Computed values

monoclinic ZrO2 in P21/c, interstitial C, net spin 1 μB at charge +3 and 0 μB at charge +2, in a metastable form at charge +3
functional: r²SCAN
remark: one charge is never the lowest (negative U); this method missed its lab check
(2+/3+) thermodynamic transition level above the valence band edge: 0.39 eV
(2+/3+) thermodynamic transition level below the conduction band edge: 3.77 eV

zinc-blende AlAs in F-43m, Si on Al's site next to Te on As's site, in its lowest form at each charge
functional: HSE
remark: not checked against measurements
lowest eigenvalue of the elastic dipole tensor in charge state 0 (positive for lattice expansion): 2.0 eV
P$_2$ (q = 0), elastic dipole tensor eigenvalue with P$_1$ ≤ P$_2$ ≤ P$_3$ (positive for expansion): 2.0 eV
highest principal component of the elastic dipole tensor, P$_{max}$ (charge state 0, positive for expansion of the host): 6.5 eV

the gas-phase dissociative electron attachment e⁻ + CoCp(CO)(CNMe) → Co(CO)(CNMe)⁻ + Cp, CNMe: methyl isocyanide
functional: B2GP-PLYP-D3(BJ)//ωB97X-D3(BJ)
remark: not checked against measurements; the double hybrid and the other functionals disagree; a ground state's spin is unsure
0 K thermochemical threshold energy: 4.21 eV

zinc-blende GaAs in F-43m, Pt on Ga's site, charge -2, spin 1/2, about Cs symmetry, nucleus: As with 1 Pt at 2.42 Å and 3 Ga at 2.43 to 2.44 Å, 2.42 Å from the atom with the most spin
functional: DD-PBE0 on HSE06 geometries
remark: rough, as it's sensitive to the k-mesh
quadrupole coupling constant e²qQ/h of ⁷⁵As: -7.16 MHz

anatase TiO2 in I41/amd, Co on Ti's site, charge -1, spin 2, about Cs symmetry, nucleus: Co with 6 O at 1.88 to 2.09 Å, part of the defect and with the most spin
functional: r2SCAN on HSE06 geometries
remark: not checked against measurements
⁵⁹Co NQCC: 180 MHz

gas-phase reaction MoCp2 + SiF(OH)(OSiH3)2 → MoH(OSiF(OSiH3)2)Cp2, second reactant: a molecular model of a silanol beside a fluoride; surface modeled: silica
functional: ωB97M-V//ωB97X-D3(BJ)
remark: not checked against measurements
activation enthalpy ΔH‡ at 298 K for the triplet pathway from isolated reactants: 68.3 kJ mol⁻¹

2H-WSe2 in P63/mmc, O on Se's site next to interstitial H, 2H polytype, at the measured lattice, charge +1, C3v symmetry, local vibrational mode: the 2nd highest of 4, a bend or wag of H across its bond to O, 2-fold degenerate
functional: GGA-PBEsol
harmonic frequency ω: 756 cm-1

bare Pt(111), ordered monolayer of the carboxylic acid C3H6O2 (R-COOH → RCOO* + ½ H2, R = ethyl)
functional: optB88-vdW on rev-vdW-DF2 geometries
remark: this kind of calculation missed its lab check
energetically most favorable coverage on a per-molecule basis (out of 3.75, 4.28 and 5): 5.00 molecules/nm²

the reaction O3* → O2* + O* on Ir(111) precovered with 1.2 (EtCp) per nm², 1.61 nm² cell
functional: optB88-vdW//rev-vdW-DF2
remark: the same calculation in rev-vdW-DF2 missed its lab check on clean surfaces' barriers; an adsorbed state may be short-lived; it may split as it lands; no saddle, as the path falls straight to the products
activation energy along the proposed path, from the adsorbed reactant: 0.06 eV

romarchite (SnO), substitutional F on the O site paired with an O vacancy, charge +1, atom: F with 4 Sn at 2.30 to 2.44 Å and 3 O at 2.57 to 2.62 Å, part of the defect
functional: r²SCAN
ground-state Bader charge of F: -0.84 e

AlN(10-10), with one NH2 on each top Al and one H on each top N, reaction N-H* + Ti(OiPr)4 → N-Ti(OiPr)3* + iPrOH (first ligand exchange), 0.93 nm² cell
functional: r2SCAN+rVV10
remark: crowded by its periodic images; charges from the smooth valence density
AIM charge of the reacting H atom in the transition structure: 0.56 e
AIM charge of the reacting Ti atom in the transition structure: 2.25 e
AIM charge of the reacting O atom in the transition structure: -1.24 e

alpha-Al2O3 in R-3c, interstitial N, charge +3, no free-carrier scattering, 1e20 defects/cm³, averaged over directions
functional: r2SCAN + T-matrix and Boltzmann transport
remark: this method missed its lab check on dopants that give free carriers; the defect's scattering is probably a little low
phonon thermal conductivity at room temperature including only the defect's force-constant perturbation and not its mass: 28.6 W/m·K

($\bar{1}$11)-oriented monoclinic HfO$_2$ after surface hydroxylation (2.3 × 10¹⁴ terminal and 2.3 × 10¹⁴ bridging OH groups/cm²), C atom (bonded to H, 2 C and Hf; one of 10 alike) of intact adsorbed HfCp2Cl2, coverage 0.76 per nm²
functional: r2SCAN ΔSCF on r2SCAN+rVV10 geometries
remark: not checked against measurements
core-level C 1s binding-energy shift (relative to C bonded to H, 2 C and Hf in gaseous HfCp2Cl2): -0.93 eV
initial-state part of the C 1s shift (relative to C bonded to H, 2 C and Hf in gaseous HfCp2Cl2): -0.03 eV
final-state (screening) part of the C 1s shift (relative to C bonded to H, 2 C and Hf in gaseous HfCp2Cl2): -0.90 eV

intermediate in the aqueous cleavage of the Si-O bond of Si(OH)2-O in the ring Si(OH)2O(SiH2O)4 (a cluster model of SiO2) by F⁻ with NH4⁺, 3 further explicit waters, etchant at 1 mol/L, its parts already together, associative path; at this point: adduct
functional: ωB97M-V/SMD//B3LYP-D4
Si-O Wiberg bond order (bond to the leaving group): 0.53
intrinsic atomic orbital (IAO) charge on the Si center: 1.89 e
q$_{IAO}$(leaving O): -1.02 e
Si–F Wiberg index for the newly created bond: 0.48

orthorhombic PbZrO$_3$, substitutional Cd on the Zr site
functional: HSE
r$_{min}$(Cd–O), charge state q = 0: 2.21 Å
magnitude of the Cd displacement from its lattice site for defect charge 0: 0.18 Å
r$_{min}$(Cd–O), charge state q = -2: 2.19 Å
magnitude of the Cd displacement from its lattice site for defect charge -2: 0.13 Å

the reaction Al(N(CH3)2)I2* → AlI2* + N(CH3)2* on Al-terminated D023-ZrAl3(110)
functional: rev-vdW-DF2
breaking Al-N bond distance at the TS: 3.10 Å
abs(ν$_{imag}$) at the TS, rigid slab: 114 cm-1
transition-state net Bader charge of the adsorbate: -1.40 e
zero-point energy contribution to the forward activation barrier: -0.05 eV

W$_{48}$N$_{12}$O$_{40}$ in the amorphous state, melt-quenched
functional: r2SCAN on PBEsol geometries
remark: a learned potential made the glass
density of states at the Fermi energy N(E$_F$): 0.32 states/(eV atom)

amorphous In-Ga-Zn oxide (In:Ga:Zn = 2:1:2), O atom (neighbours In at 2.08 Å (which has 4 O), Ga at 2.10 Å (4 O), Ga at 2.15 Å (5 O), In at 2.24 Å (6 O); 2.33 Å from the defect) at an O vacancy with one H 3.6 Å away (charge 0; as H on metal; the missing O was bonded to 1 In, 1 Ga and 1 Zn; the metals nearest to the vacant site are In at 1.9 Å, In at 2.0 Å, In at 2.1 Å, In at 3.3 Å and In at 3.8 Å)
functional: LAK on r2SCAN geometries
remark: not checked against measurements; a learned potential made the glass; this form is never the stable one in HSE06
¹⁷O a$_{iso}$: -32.9 MHz
principal ¹⁷O hyperfine coupling constant of smallest magnitude: -20.8 MHz
principal ¹⁷O hyperfine coupling constant of intermediate magnitude: -21.0 MHz
principal value of A(¹⁷O) with the largest magnitude: -56.9 MHz

Q³ α-cristobalite SiO$_2$(101) surface (4.9 SiOH nm⁻²), band of the Si-O stretch of OH bonded to Si (mixed with the symmetric N-C stretch of CH3 bonded to N; one mode per cell) at the reacting site after the step O-H* + HfCp(NMe2)3 → O-Hf(NMe2)3* + CpH, 1.6 nm² cell
functional: rev-vdW-DF2
remark: not checked against measurements; the product may have lower forms
IR band intensity per simulation cell (electric field along the surface normal): 19 km/mol

OH⁻-induced splitting of Sn(OH)-OSnOH (SnO model cluster) at its Sn–O bond under aqueous conditions, 3 further explicit waters, etchant at 1 mol/L, hydrolysis
functional: r2SCAN-D4/SMD//B3LYP-D4
remark: this method missed its lab check; includes the metal's uptake of water; the metal may hold too few waters; forms with a further bridge, which can be much lower, were left out
ΔG(separated reactants → reactant complex) at 25 °C: -108.2 kJ mol⁻¹
relative Gibbs energy of the post-reaction complex (25 °C, separated reactants as zero): -93.0 kJ mol⁻¹

wurtzite GaN co-doped with Be (12.5% of cation sites) and Ti (12.5% of cation sites), stress-free, one quasi-random Ga36Be6Ti6N48 cell, uniform polarization reversal through the layered hexagonal structure
functional: GGA-PBEsol
remark: not checked against measurements
transition-state energy for polarization switching, relative to the initial polar state: 317.5 meV per formula unit
energy of the switched state relative to the initial state, with the dopant sites unchanged: 1.1 meV per formula unit
ferroelectric polarization P$_s$ along c, half of the total reversal 2P_s: 133.9 μC cm⁻²

α-As$_2$Te$_3$ in No. 12, interstitial Pt atom, with the pure elements as reservoirs
functional: HSE
remark: a lower state may be missing; a hybrid suits this metal reservoir poorly; not checked against measurements
formation energy with the Fermi level at midgap: 0.02 eV
thermodynamically stable charge state at E$_F$ = E$_{VBM}$ + E$_g$/2: 0.00 e
E$_f$(q = +3, E$_F$ = E$_{VBM}$): -0.66 eV
E$_f$(q = 0, E$_F$ = E$_{VBM}$): 0.02 eV

dissociation of adsorbed CH$_2$CCHC(CH$_2$)O into CH$_2$C(O)CHCCH* and H* on Al-terminated NiAl(100)
functional: harmonic transition-state theory on optB88-vdW//rev-vdW-DF2
remark: the same calculation in rev-vdW-DF2 missed its lab check on barriers
base-10 logarithm of the forward reaction rate constant in s⁻¹ at 200 °C: 7.7
base-10 logarithm of the forward reaction rate constant in s⁻¹ at 300 °C: 8.6
base-10 logarithm of the forward reaction rate constant in s⁻¹ at 400 °C: 9.2
base-10 logarithm of the per-site reverse rate constant in s⁻¹ at 300 °C and unit coverages: 4.2

the reaction SiH2I2* → SiHI2* + H* on Si-terminated tetragonal MoSi2(112) precovered with 5.6 I per nm², 1.24 nm² cell
functional: harmonic transition-state theory on r2SCAN+rVV10//rev-vdW-DF2
remark: the same calculation in rev-vdW-DF2 missed its lab check on clean surfaces' barriers; the surface itself rearranges; the layer rearranges into a higher form than its reference, and a lower one may exist; the barrier may be far too high, as the path may not begin at the reactant's lowest pose; the search may have missed a lower arrangement of the layer
base-10 logarithm of the per-site reverse rate constant in s⁻¹ at 300 °C and unit coverages: 1.7